Sn<sub>2</sub>Au<sub>2</sub>Pd<sub>3</sub> (R-3m)
functional: DFT-r2SCAN
DOS at E<sub>F</sub> with SOC: 0.39 per eV per atom

AuIrCa<sub>6</sub>Sr<sub>2</sub> (Fm-3m)
functional: DFT-r2SCAN
DOS at E<sub>F</sub> with SOC: 0.65 per eV per atom

Sc2HfNb3N6 (C2/m)
functional: DFT-r2SCAN
DOS at E<sub>F</sub> with SOC: 0.30 per eV per atom
cohesive energy including spin-orbit coupling: 6.84 eV/atom

IrRhSr<sub>2</sub>Ge<sub>2</sub> (Ibam)
functional: r2SCAN+rVV10
DOS at E<sub>F</sub> with SOC: 0.47 per eV per atom

SnGaPd<sub>6</sub> (P4/mmm)
functional: DFT-r2SCAN
DOS at E<sub>F</sub> with SOC: 0.70 per eV per atom

La2Ni3AuSb4 (P-4m2)
functional: DFT-r2SCAN
DOS at E<sub>F</sub> with SOC: 0.36 per eV per atom

SnPtP (P2<sub>1</sub>/c)
functional: DFT-r2SCAN
DOS at E<sub>F</sub> with SOC: 0.02 per eV per atom

TlCs<sub>2</sub>Cl<sub>4</sub> (I4/mmm)
functional: r2SCAN+rVV10
DOS at E<sub>F</sub> with SOC: 0.12 per eV per atom

PtRhCoNb (Pmmm)
functional: DFT-r2SCAN
DOS at E<sub>F</sub> with SOC: 0.31 per eV per atom
cohesive energy including spin-orbit coupling: 5.84 eV/atom

Os<sub>4</sub>Y<sub>3</sub>Ge<sub>13</sub> (Pm-3n)
functional: DFT-r2SCAN
DOS at E<sub>F</sub> with SOC: 0.33 per eV per atom

Au<sub>12</sub>Mg<sub>3</sub>Sc (P4/mmm)
functional: DFT-r2SCAN
DOS at E<sub>F</sub> with SOC: 0.36 per eV per atom

Y<sub>6</sub>Sb<sub>3</sub>AsSe<sub>2</sub> (C2/m)
functional: r2SCAN+rVV10
DOS at E<sub>F</sub> with SOC: 0.28 per eV per atom

Ba3Rh2Hg2 (C2/m)
functional: DFT-r2SCAN
DOS at E<sub>F</sub> with SOC: 0.74 per eV per atom

Ga<sub>3</sub>Nb<sub>2</sub>Ta<sub>4</sub>C<sub>3</sub> (C2/c)
functional: DFT-r2SCAN
DOS at E<sub>F</sub> with SOC: 0.41 per eV per atom

Al<sub>2</sub>Cu<sub>3</sub>FeHf<sub>2</sub> (P3m1)
functional: DFT-r2SCAN
DOS at E<sub>F</sub> with SOC: 0.43 per eV per atom
cohesive energy including spin-orbit coupling: 4.72 eV/atom

Ag3BiSe4 (I-42m)
functional: r2SCAN+rVV10
DOS at E<sub>F</sub> with SOC: 0.43 per eV per atom